DFT-r2SCAN run on Zr₃C₂Sn (P6₃/mmc), neutral V_Zr (6-fold site), cell size N_atoms = 36 finished: mean outward displacement of first-shell atoms from the defect site = 0.153 Å, maximum change in position of a host atom = 0.154 Å
PET-MAD-S 1.6+D3(BJ) (machine-learned potential) run on PoSbBr (P3m1) (remark: without LO-TO splitting) finished: maximum zone-center phonon frequency (no LO-TO splitting) = 169 cm⁻¹
DFT-HSE06 run on TiGa₂, (001) thin film, ca. 12 Å thick, outermost gallium exchanged for germanium finished: computed electronic band gap = 0.00 eV
DFT-HSE06 run on ordered MgIn₀.₅Ga₀.₅ (P4/mmm), Zn_In, Zn doping level: 25% finished: near-Fermi-level density of states (DOS, window half-width ≈ 0.4 eV) = 0.301 states/eV per atom
DFT-PBEsol run on palladium trifluoride (PdF₃) (P321), Cu_Pd (site 1 of 2), 1 out of 9 finished: near-Fermi-level density of states (DOS, window half-width ≈ 0.4 eV) = 0.363 states/eV per atom, spin polarisation of the electronic states near the Fermi level = -12.28 %
DFT-r2SCAN run on (112̄0)-oriented ordered Ga₀.₈Al₀.₂As₀.₈Sb₀.₂ surface (R3m), film 4.1 angstroms in thickness finished: CBM depth below vacuum = 3.64 eV
DFT (LDA) run on Co3PdNi2 (P4/mmm) (remark: doubtful: it includes the strain energy of another functional's geometry) finished: heat of formation = 0.11 eV/atom
HSE12 run on Ti₅TaIr₂ (P4̄m2), Ni_Ir, 1 out of 8 finished: near-Fermi-level density of states (DOS, window half-width ≈ 0.4 eV) = 0.606 states/eV per atom